Within r²SCAN+U, Ba<sub>2</sub>Mn<sub>2</sub>O<sub>5</sub> (Pbam) is found to have a mean Bader basin volume (Ba) of 21.7 Å³, a mean Bader basin volume (Mn) of 9.7 Å³ and a mean Bader basin volume (O) of 12.8 Å³.